Simulation summary

| crystal | symmetry | case | functional | remark | max. stable charge state q [e] | lowest thermodynamically stable charge state [e] |
|---|---|---|---|---|---|---|
| alpha-SnO | P4/nmm, no. 129 | Y_{Sn} | r²SCAN+rVV10 with HSE06 band edges | a further charge may be stable; this method missed its lab check | 1 | 0.00 |
| rutile TiO₂ | - | Kᵢ | HSE | a lower state may be missing; a further charge may be stable; this method missed its lab check | 1 | 0.00 |
| zinc-blende AlP | F-43m | Na on Al's site | r²SCAN with HSE06 band edges | - | 1 | -2 |
| zinc-blende Ge₀.₅Si₀.₅ | - | Er_{Si} | DD-RSH-CAM | this method missed its lab check | 1 | -1 |